| formula | case | functional | remark | result |
|---|---|---|---|---|
| elementary step CHCCHC(C)CHC* + * → CCHC(C)CHC* + CH* on Ru(10-11) | - | rev-vdW-DF2 | - | C–C separation in the transition state of the bond undergoing scission 1.78 angstrom; magnitude of the TS imaginary frequency with the slab atoms held fixed 427 cm-1; q_ads(TS), net Bader charge -1.92 e; E_ZPE(TS) − E_ZPE(IS) -0.04 eV |
| β-Si3N4(0001) passivated by 6.0 NH2 and 6.0 NH per nm² | etch step (*N)2(*NH)Si(CF3) + H2O(g) → (*N)2Si(CF3)(OH) + *NH2 (H2O breaking the Si-N back bond (to *NH)), cell area 1.50 nm² | ωB97M-V//r²SCAN+rVV10 with a CCSD(T) cluster correction | r2SCAN+rVV10 missed its lab check on barriers | energy barrier from the adsorbed state 2.40 eV; transition-state energy relative to the separated reactants 1.96 eV; barrier for the reverse step, starting from an intermediate 0.73 eV |
| zinc-blende SiGe | H_{i} defect, an ordered alloy, charge -1, C3v symmetry, local vibrational mode: the 3rd highest of 3, mostly of atoms other than the defect's H, 2-fold degenerate | HSE06 at r²SCAN's lattice | - | harmonic vibrational frequency (64-site supercell, single k-point) 431 cm-1 |
| lone Pd atom on free-standing graphene with a 4-vacancy cluster comprising one C site and its three adjacent sites | - | r²SCAN+rVV10 | this method missed its lab check | depth of the deepest binding site below the free-atom energy (positive if bound) 4.03 eV; energy at the most stable site relative to bulk Pd 0.41 eV; energy at the most stable site relative to an adatom on the pristine sheet -2.51 eV |
| amorphous form of In2O3 | O atom (bonded to 3 In; 2.97 Å from the defect) at an O vacancy (charge +2; the missing O was bonded to 4 In; nearest metals In at 2.2 Å, In at 2.4 Å, In at 2.4 Å, In at 2.7 Å and In at 4.0 Å) | HSE06 on r²SCAN geometries | such values missed their lab check; a learned potential made the glass | ¹⁷O quadrupolar coupling constant C_Q 6.29 MHz |
| amorphous InGaZnO4 (cooled at 3 K/ps) | O atom (bonded to 1 Ga and 2 Zn; 2.58 Å from the defect) at interstitial H (charge -1; as H on metal; nearest metals Zn at 1.7 Å, Zn at 1.9 Å, In at 2.2 Å, Ga at 2.7 Å and Ga at 3.1 Å) | r2SCAN | such values missed their lab check; a learned potential made the glass; usually not the lowest form at this charge; includes a lasting rearrangement of the glass | ¹⁷O quadrupolar coupling constant C_Q 5.22 MHz; quadrupolar asymmetry 0.64 |
| wurtzite gallium(III) nitride | H_{i} defect, charge -1, C3v symmetry, local vibrational mode: the highest of 2, 2-fold degenerate | HSE06 at r²SCAN's lattice | - | mode frequency (harmonic) 1473 cm-1 |
| the reaction Rh(CH2CHCHCH2)Cp(g) + 2 HCHO(g) → Rh(s) + 9/2 C2H2(g) + 2 CO(g) + 3 H2(g) | - | rev-vdW-DF2 | this method missed its lab check, putting depositions too far uphill | electronic energy of reaction 10.20 eV; ΔG at 200 °C with each gas at 1 bar 4.64 eV; ΔG at 300 °C with each gas at 1 bar 3.67 eV; ΔG at 400 °C with each gas at 1 bar 2.69 eV |